{"compound": "amorphous InGaZnO4 (cooled at 270 K/ps)", "system": "In atom (bonded to 5 O and 1 H; to 5 O without the defect; 1.84 Å from the defect) at interstitial H (charge -1; as H on metal; nearest metals Zn at 1.7 Å, In at 1.8 Å, Ga at 3.0 Å, Zn at 3.0 Å and Ga at 3.5 Å)", "method": "r2SCAN", "remark": "not checked against measurements; a learned potential made the glass; usually not the lowest form at this charge; without the cell's charged background, about 0.2 eV higher per unit of positive charge; with the core hole its sign may differ", "initial-state In 1s binding energy relative to the average for indium in the defect-free film [eV]": 0.07, "initial-state indium 1s core-electron binding energy minus that of the same atom without the defect [eV]": -0.23}
{"compound": "non-crystalline In2O3", "system": "In atom (bonded to 6 O; 3.26 Å from the defect) at interstitial H (charge -1; as H on metal; nearest metals In at 1.8 Å, In at 2.0 Å, In at 2.8 Å, In at 3.2 Å and In at 3.3 Å)", "method": "r2SCAN", "remark": "not checked against measurements; a learned potential made the glass; usually not the lowest form at this charge; without the cell's charged background, about 0.2 eV higher per unit of positive charge; with the core hole its sign may differ", "initial-state In 1s binding energy relative to the average for indium in the defect-free film [eV]": 0.35, "initial-state indium 1s core-electron binding energy minus that of the same atom without the defect [eV]": 0.08}
{"compound": "amorphous In-Ga-Zn oxide (In:Ga:Zn = 4:1:1)", "system": "In atom (with a share of the trapped electrons; neighbours O at 2.12, 2.14, 2.23 and 2.33 Å; nearest metal Zn at 2.57 Å; 2.33 Å from the defect) at interstitial H (charge -1; as a hydroxyl; nearest metals In at 2.3 Å, Zn at 2.4 Å, In at 2.6 Å, In at 2.7 Å and In at 3.4 Å)", "method": "r2SCAN", "remark": "not checked against measurements; a learned potential made the glass; it may ionize in a larger cell; metals trap two of the electrons, and in HSE06 such forms are almost never as stable as charge +1; includes a lasting rearrangement of the glass; without the cell's charged background, about 0.2 eV higher per unit of positive charge; with the core hole its sign may differ", "initial-state In 1s binding energy relative to the average for indium in the defect-free film [eV]": 0.04, "initial-state indium 1s core-electron binding energy minus that of the same atom without the defect [eV]": -0.59}
{"compound": "a-InGaZnO (In:Ga:Zn = 10:1:1)", "system": "In atom (bonded to 5 O; 2.80 Å from the defect) at interstitial H (charge +1; as a hydroxyl; nearest metals In at 2.7 Å, In at 2.7 Å, In at 2.8 Å, In at 2.8 Å and In at 2.9 Å)", "method": "r2SCAN", "remark": "not checked against measurements; a learned potential made the glass; without the cell's charged background, about 0.2 eV higher per unit of positive charge; with the core hole its sign may differ", "initial-state In 1s binding energy relative to the average for indium in the defect-free film [eV]": 0.32, "initial-state indium 1s core-electron binding energy minus that of the same atom without the defect [eV]": 0.21}
{"compound": "a-InGaO (In:Ga = 3:1)", "system": "In atom (bonded to 6 O; 3.43 Å from the defect) at an O vacancy holding two H (charge +2; as one H on metal and a hydroxyl; the missing O was bonded to 3 In; nearest metals In at 1.8 Å, In at 2.2 Å, In at 2.3 Å, In at 3.7 Å and In at 3.7 Å)", "method": "r2SCAN", "remark": "not checked against measurements; a learned potential made the glass; without the cell's charged background, about 0.2 eV higher per unit of positive charge; with the core hole its sign may differ", "initial-state In 1s binding energy relative to the average for indium in the defect-free film [eV]": -0.04, "initial-state indium 1s core-electron binding energy minus that of the same atom without the defect [eV]": 0.08}
{"compound": "a-InGaZnO (In:Ga:Zn = 1:2:1)", "system": "In atom (bonded to 4 O and 1 H; to 6 O without the defect; 1.81 Å from the defect) at an O vacancy holding one H (charge -1; as H on metal; the missing O was bonded to 1 In, 1 Ga and 1 Zn; nearest metals In at 2.0 Å, Zn at 2.1 Å, Ga at 2.6 Å, Ga at 3.2 Å and Zn at 3.5 Å)", "method": "r2SCAN", "remark": "not checked against measurements; a learned potential made the glass; metals trap two of the electrons, and in HSE06 such forms are almost never as stable as charge +1; includes a lasting rearrangement of the glass; without the cell's charged background, about 0.2 eV higher per unit of positive charge; with the core hole its sign may differ", "initial-state In 1s binding energy relative to the average for indium in the defect-free film [eV]": 0.10, "initial-state indium 1s core-electron binding energy minus that of the same atom without the defect [eV]": 0.17}
{"compound": "a-InGaZnO (In:Ga:Zn = 5:1:3)", "system": "In atom (bonded to 5 O; 3.89 Å from the defect) at an O vacancy holding two H (charge +2; as one H on metal and a hydroxyl; the missing O was bonded to 2 In and 1 Zn; nearest metals In at 2.0 Å, In at 2.1 Å, Zn at 2.3 Å, In at 3.2 Å and Zn at 3.3 Å)", "method": "r2SCAN", "remark": "not checked against measurements; a learned potential made the glass; without the cell's charged background, about 0.2 eV higher per unit of positive charge; with the core hole its sign may differ", "initial-state In 1s binding energy relative to the average for indium in the defect-free film [eV]": 0.15, "initial-state indium 1s core-electron binding energy minus that of the same atom without the defect [eV]": 0.09}
{"compound": "a-InGaZnO (In:Ga:Zn = 3:1:1)", "system": "In atom (bonded to 6 O; 3.66 Å from the defect) at an O vacancy holding two H (charge 0; as two H on metals; the missing O was bonded to 3 In and 1 Ga; nearest metals Ga at 1.8 Å, In at 2.3 Å, In at 2.7 Å, In at 2.7 Å and In at 3.4 Å)", "method": "r2SCAN", "remark": "not checked against measurements; a learned potential made the glass; with the core hole its sign may differ", "initial-state In 1s binding energy relative to the average for indium in the defect-free film [eV]": -0.26, "initial-state indium 1s core-electron binding energy minus that of the same atom without the defect [eV]": -0.23}